First-principles data

Within r2SCAN+rVV10, Bi2Po2Te [Pnma] is found to have a volume of 36.8 Å³/atom.